- BaAs2O6 (C2/c), electrons: HSE06 + SOC Seebeck coefficient at 900 K and a carrier concentration of 1e+18 cm⁻³ -549 uV/K, Seebeck coefficient at 900 K and a carrier concentration of 1e+19 cm⁻³ -352 uV/K, Seebeck coefficient at 900 K and a carrier concentration of 1e+20 cm⁻³ -168 uV/K
- PbC10N2H8Br2 (C2/m), holes: r2SCAN + SOC Seebeck coefficient at 900 K and a carrier concentration of 1e+18 cm⁻³ 755 uV/K, Seebeck coefficient at 900 K and a carrier concentration of 1e+19 cm⁻³ 556 uV/K, Seebeck coefficient at 900 K and a carrier concentration of 1e+20 cm⁻³ 357 uV/K, Seebeck coefficient at 900 K and a carrier concentration of 1e+21 cm⁻³ 152 uV/K
- MgY2Te4 (C2/m), mobile electrons: r2SCAN + SOC (remark: The undoped crystal's own electrons and holes change the coefficient by 10 μV/K or more up to 10¹⁸ per cm³ at 900 K, and the second set's often at heavier doping and lower temperature too. Those values hang on the gap, and on giving electrons and holes the same relaxation time. r2SCAN usually makes a gap too narrow. HSE06 gives these bands a gap of 1.25 eV) Seebeck coefficient at 900 K and a carrier concentration of 1e+18 cm⁻³ -624 uV/K, Seebeck coefficient at 900 K and a carrier concentration of 1e+19 cm⁻³ -526 uV/K, Seebeck coefficient at 900 K and a carrier concentration of 1e+20 cm⁻³ -330 uV/K, Seebeck coefficient at 900 K and a carrier concentration of 1e+21 cm⁻³ -143 uV/K
- SnKSb (P63mc), mobile electrons: HSE06 + SOC Seebeck coefficient at 900 K and a carrier concentration of 1e+18 cm⁻³ -316 uV/K, Seebeck coefficient at 900 K and a carrier concentration of 1e+19 cm⁻³ -430 uV/K, Seebeck coefficient at 900 K and a carrier concentration of 1e+20 cm⁻³ -250 uV/K, Seebeck coefficient at 900 K and a carrier concentration of 1e+21 cm⁻³ -95 uV/K